According to HSE06 hybrid DFT, Al₆Ru₃TiHf₂ (Imm2, orthorhombic) (remark: doubtful: it includes the strain energy of another functional's geometry) has an energy of mixing from TiRuAl2 and HfRuAl2 in the F-43m structure of -2.523 meV/atom.

According to HSE06 hybrid DFT, Al₆Ru₃Ti₂Hf (Imm2, orthorhombic) (remark: doubtful: it includes the strain energy of another functional's geometry) has an energy of mixing from TiRuAl2 and HfRuAl2 in the F-43m structure of 0.593 meV/atom.